formula, case, theory, remark, "EB(C 1s) (adsorbate-free surface E_vac = 0, calibrated to one experimental line) [eV]"
OH-terminated α-cristobalite SiO2(101) bearing 4.9 single Si–OH groups per square nanometer, "C atom (in C7H10HfN; bonded to 3 H and N) of the adsorbed product of the step O-Hf(C5H5)(NMe2)2* → O-Hf(C5H5)(NMeCH2)* + HNMe2 (earlier: HfCp(NMe2)3 binds at O-H and loses NMe2 as HNMe2), 0.61 nm⁻² coverage", HSE06 ΔSCF on r2SCAN+rVV10 geometries, "its lab check passed, but had no case like this; the product may have lower forms", 290.43